DFT results

the reaction GeClBr₂⁺(g) → GeBr₂(g) + Cl⁺(g) was studied in ωB97M-V//ωB97X-D3(BJ) (remark: not checked against measurements), where its E_diss at 0 K equals 6.75 eV. the reaction H2O* + O* → 2 OH* on Ru(0001) precovered with 11.8 O per nm² (1.02 nm² cell) was studied in harmonic transition-state theory on optB88-vdW//rev-vdW-DF2 (remark: the same calculation in rev-vdW-DF2 missed its lab check on clean surfaces' barriers), where its log10 of the site-normalized backward rate constant in s⁻¹ at unit coverages, 300 °C equals 9.0.